First-principles data

## a-HfO₂ slab with 6.7 surface OH per nm², reaction Hf(NEtMe)4 → HfC12H32N4(H)* (in which the surface's O-H bond parts, with what it took from the surface in brackets; Hf(NEtMe)4 = tetrakis(ethylmethylamido)hafnium) at a full inhibitor layer of butanethiol (bound by BuSH + OH* → C4H9S* + H2O; 3.3 per nm²), 1.19 nm² surface unit cell, gas-phase pressure of 10 Pa
transition-state theory on optB88-vdW//r²SCAN+rVV10 results
remark: not checked against measurements; from a constrained structure, not a true saddle; one patch of a glass that a learned potential made; the product can fall back, so it assumes a further step that takes 1 s; the top may be a constrained point on the way into the layer; with estimated vibrations
log₁₀ of the net reaction rate per surface site (s⁻¹) at 250 °C, side reactions ignored: -3.3
log₁₀ of the net reaction rate per surface site (s⁻¹) at 350 °C, side reactions ignored: -5.7

## bare TiN(100), reaction Hf(MeCp)2Me2 → C14H19Hf* + H* (by C-H scission, with the H going to the surface's N; Hf(MeCp)2Me2 = dimethylbis(methylcyclopentadienyl)hafnium), 1.78 nm² cell
rev-vdW-DF2//r²SCAN+rVV10 results
remark: r2SCAN+rVV10 missed its lab check on barriers
barrier height measured from the adsorbed state: 1.17 eV
transition-state energy relative to the separated reactants: 0.18 eV

## bare Ru(0001), tricarbonyl(trimethylenemethane)ruthenium adsorbed on a full inhibitor layer of butanoic acid (bound by nPrCOOH → C4H7O2* + ½ H2; 6.3 per nm²), less one molecule per cell,, 1.57 nm² cell
r²SCAN+rVV10 results
minimum interatomic distance between O of the adsorbed molecule and H of the inhibitor layer: 2.55 angstrom
elevation of the precursor's Ru above the highest non-hydrogen atom of the undisturbed layer: 3.5 angstrom
net Bader charge on the adsorbed molecule: -0.01 e

## fluorine-functionalized amorphous SiO₂ at a coverage of 4.1 F/nm², reaction F* + Hf(MeCp)2Me(OMe) → Me* + Hf(MeCp)2F(OMe) (Hf(MeCp)2Me(OMe) = methoxo(methyl)bis(methylcyclopentadienyl)hafnium), 1.45 nm² surface unit cell, gas-phase pressure of 10 Pa
transition-state theory on rev-vdW-DF2//r²SCAN+rVV10 results
remark: this method missed its lab check on sticking probabilities; a lower path may exist; one patch of a glass that a learned potential made; the adsorbed molecule has a nearly broken bond; the slab has a lower form; with estimated vibrations
log₁₀ of the net reaction rate per surface site (s⁻¹) at 150 °C, side reactions ignored: -11.5
log₁₀ of the net reaction rate per surface site (s⁻¹) at 250 °C, side reactions ignored: -10.2
log₁₀ of the net reaction rate per surface site (s⁻¹) at 350 °C, side reactions ignored: -9.3
log₁₀ of the net reaction rate per surface site (s⁻¹) at 450 °C, side reactions ignored: -8.6

## bare W(110) surface, reaction C8H20NSi* → CH2* + C7H18NSi* at a full inhibitor layer of (tert-butyl)(dimethylamino)dimethylsilane (bound by SiMe2(tBu)(NMe2) → SiC8H20N* + ½ H2; 2.0 per nm²), supercell area of 1.48 nm²
r²SCAN+rVV10 results
remark: this method missed its lab check on layers' densities and losses
activation barrier: 0.39 eV

## bare Cu(111) surface, HfCl4 adsorbed on a full inhibitor layer of benzoic acid (bound by PhCOOH → C7H5O2* + ½ H2; 5.4 per nm²), 1.48 nm² surface unit cell, gas-phase pressure of 10 Pa
transition-state theory on optB88-vdW//r²SCAN+rVV10 results
remark: not checked against measurements; with estimated vibrations
base-10 logarithm of the equilibrium fractional coverage of the intact adsorbate at 250 °C, without reactions: -8.6